First-principles data

Crystal	System	Theory	Remark	Core-level Zr 3d5/2 binding-energy shift (relative to the substrate's own line) [eV]
bare monoclinic ZrO2(-111)	surface Zr atom (bonded to 6 O, and to C of the adsorbate; 0.9 Å below the adsorbate-free surface's top heavy atom) beside intact adsorbed GaEt3, coverage 0.75 per nm²	PBEsol ΔSCF on r2SCAN+rVV10 geometries	its lab check passed, but had no case like this; less sure for a transition metal in a compound	-0.02